Simulation summary

Q: What does HSE06+D3(BJ) give for HfZrS6 in Pm (remark: doubtful)?
A: The mean electron mass is 0.71 m_e.

Task: estimate the HISS+SOC result for a (010) film of Y2ScRh3 (t_film ≈ 14 Å, surface ∥ parent {110}_cubic, outermost Rh → Pt) (remark: doubtful).
Answer: density of states within about 0.2 eV of the Fermi level 0.354 states/eV per atom

Task: estimate the r2SCAN result for Ti6CuTe2 in P-62m.
Answer: volume 17.6 Å³/atom

Task: estimate the vdW-DF-cx result for a neutral Pt antisite on the Ge site in Zr2PtGe2 in P4/mbm, tetragonal (30-atom supercell, elemental reference states) (remark: doubtful: it includes the strain energy of another functional's geometry).
Answer: defect formation energy -0.34 eV

Task: estimate the r2SCAN result for a Ti substitutional on Co in delafossite PdCoO2 in R-3m, rhombohedral (substitution level 1/7) (remark: doubtful).
Answer: density of states within about 0.4 eV of the Fermi level 0.332 states/eV per atom

Q: What does r2SCAN give for Ca2Rh4InSb3 in C222?
A: The lattice constant a is 6.167 Å, the lattice constant b is 6.171 Å and the lattice constant c is 11.04 Å.

Task: estimate the HSE06 result for MgZnCd3STe4 in Cc (remark: doubtful: it includes the strain energy of another functional's geometry).
Answer: energy of mixing from Mg2Cd3STe4 and Zn2Cd3STe4 in the Imm2 structure 0.935 meV/atom

Task: estimate the WC result for a Ni substitutional on Mo in scheelite-type BaMoO4 (substitution level 1/4).
Answer: net spin moment of the cell 4 μB and largest spin moment on one atom 1.392 μB